Computed values

When C out-diffusion at Si-terminated NbSi<sub>2</sub>(10-12) (1.0 C atoms/nm², from its most stable site up to 2.15 Å deep to that on the surface) is calculated with rev-vdW-DF2 (remark: not checked against measurements; a host atom moved far off its site), the overall barrier height excluding zero-point energy is 0.60 eV, the change in the energy barrier on including zero-point energy is -0.02 eV and the prefactor of the rate constant at 300 °C is 7.6e+12 s⁻¹. We ran rev-vdW-DF2//r2SCAN+rVV10 on the etch step *PtF + *F → PtF2(g) (the Pt is an adatom, and takes F from the terrace) on Pt(111) with a terrace F coverage of 3.7 nm⁻² (1.07 nm² cell) (remark: not checked against measurements; a higher saddle may lie on the way; its electronic state is in doubt; the open-shell product is less sure) and found that its maximum energy climb along the path through desorption, from any state to a later one is 2.40 eV. We ran rev-vdW-DF2//r2SCAN+rVV10 on the etch step *AlF + *F → AlF2(g) (the Al is an adatom, and takes F from the terrace) on RuAl(110) with 1.0 F per nm² on the terrace (1.00 nm² cell) (remark: not checked against measurements; its electronic state is in doubt; r2SCAN+rVV10's magnetism here may be an artefact; the open-shell product is less sure) and found that its maximum energy climb along the path through desorption, from any state to a later one is 3.17 eV. We ran HSE06-D3(BJ)//r2SCAN+rVV10 on the etch step (*CH2)(*O)2SiF + HF(g) + H2O(g) → (*CH2)(*O)SiF2 + *OH + H2O(g) (HF breaking the Si-O back bond, with H2O as the proton's relay; CH2 in place of one of the site's O neighbours) on α-cristobalite SiO2(101) with 4.9 single silanols per nm² (1.63 nm² cell) (remark: r2SCAN+rVV10 missed its lab check on barriers; a better way to the gas may need less) and found that its overall activation barrier including desorption (largest uphill energy difference from any state to a later one) is 1.54 eV. We ran rev-vdW-DF2//r2SCAN+rVV10 on the ligand transfer F* + SiHCl(CH3)2 → Cl* + SiHF(CH3)2, which hands Cl to a top Al atom (originally bonded to 5 F) on α-AlF3(01-12) at its fivefold site (1.92 nm² cell) (remark: r2SCAN+rVV10 missed its lab check on barriers; the ligand ends on another atom) and found that its maximum energy climb along the path through desorption, from any state to a later one is 0.91 eV. We ran r2SCAN+rVV10 on rescaled rev-vdW-DF2 geometries on outward diffusion of H at the Al/Sc-terminated Al3Sc(111) surface (the most weakly bound atom of an adsorbed layer of 10.3 H atoms/nm² (9 per cell), with the others left on the surface, from its most stable site up to 2.15 Å deep to that on the surface) (remark: not checked against measurements; the saddle leads to a state with another adatom moved) and found that its overall barrier height excluding zero-point energy is 0.51 eV. When inward diffusion of H at the Cu(111) surface (2.0 H atoms/nm², from its most stable site up to 2.15 Å deep to that 2.15 to 4.3 Å deep) is calculated with RPBE on rescaled rev-vdW-DF2 geometries, the overall barrier height excluding zero-point energy is 0.33 eV. We ran r2SCAN+rVV10 on rescaled rev-vdW-DF2 geometries on outward diffusion of C at the Ru/Si-terminated CsCl-type RuSi(110) surface (1.4 C atoms/nm², from its most stable site up to 2.15 Å deep to that on the surface) (remark: not checked against measurements) and found that its overall barrier height excluding zero-point energy is 0.22 eV. We ran BEEF-vdW on rescaled rev-vdW-DF2 geometries on nitrogen ingress at the (0001) face of ruthenium (the most weakly bound atom of an adsorbed layer of 10.5 N atoms/nm² (6 per cell), with the others left on the surface, from its most stable site on the surface to that up to 2.15 Å deep) (remark: not checked against measurements; metastable, as a structure with two adatoms bonded lies lower) and found that its overall barrier height excluding zero-point energy is 1.72 eV. When B out-diffusion at Si-terminated TaSi<sub>2</sub>(10-12) (1.0 B atoms/nm², from its most stable site up to 2.15 Å deep to that on the surface) is calculated with BEEF-vdW on rescaled rev-vdW-DF2 geometries (remark: not checked against measurements), the overall barrier height excluding zero-point energy is 1.00 eV. We ran RPBE//r2SCAN+rVV10 on the ligand transfer F* + AlCl(CH3)2 → CH3* + AlFCl(CH3), which hands CH3 to a top Zr atom (originally bonded to 6 F; already with 2 CH3 in place of as many F) on β-ZrF4(100) (1.54 nm² cell) (remark: r2SCAN+rVV10 missed its lab check on barriers; a higher saddle may lie on the way; a lower path may exist; the barrier may be largely the molecule's release from another site; the ligand ends on another atom; the saddle may be that of another motion; this method's largest rise lies between other states) and found that its maximum energy climb along the path through desorption, from any state to a later one is 1.73 eV. We ran r2SCAN+rVV10 on rescaled rev-vdW-DF2 geometries on outward diffusion of N at the stepped Mo(321) surface (1.8 N atoms/nm², from its most stable site up to 2.15 Å deep to that on the surface) and found that its overall barrier height excluding zero-point energy is 0.93 eV. We ran RPBE//r2SCAN+rVV10 on the reaction O-H* + Mo(NtBu)2(NMe2)2 → O-Mo(NtBu)2(NMe2)* + HNMe2 (first ligand exchange) on hydroxylated m-HfO<sub>2</sub>(-111) (2.3 terminal OH nm⁻², 2.3 bridging OH nm⁻²) (1.31 nm² cell) (remark: r2SCAN+rVV10 missed its lab check on barriers; no saddle was found; the barrier from the intact adsorbed state is unknown) and found that its overall barrier height, largest energy difference between any state and a later, higher one, counting desorption is 1.86 eV. We ran rev-vdW-DF2 on carbon in-diffusion at the Al-terminated (001) surface of θ-CuAl<sub>2</sub> (1.4 C atoms/nm², from its most stable site on the surface to that up to 2.15 Å deep) (remark: not checked against measurements) and found that its overall barrier height excluding zero-point energy is 1.20 eV, its change in the energy barrier on including zero-point energy is -0.02 eV and its prefactor of the rate constant at 300 °C is 8.2e+12 s⁻¹. When the etch step (*Si)SiCl3 + H(g) → *Si• + SiHCl3(g) (H• breaking the last Si-Si back bond) on Si(111) with a full layer of H, one on each top Si atom (1.15 nm² cell) is calculated with HSE06-D3(BJ)//r2SCAN+rVV10 with a CCSD(T) cluster correction (remark: this method missed its lab check on barriers; no saddle was found; semilocal DFT tends to lower or remove radicals' barriers), the maximum energy climb along the path through desorption, from any state to a later one is 0.38 eV. When inward diffusion of O at the Si-terminated C54-TiSi2(111) surface (axes a < b < c, 1.5 O atoms/nm², from its most stable site on the surface to that up to 2.15 Å deep) is calculated with r2SCAN+rVV10 on rescaled rev-vdW-DF2 geometries (remark: not checked against measurements; the clean surface is partly reconstructed), the overall barrier height excluding zero-point energy is 1.98 eV.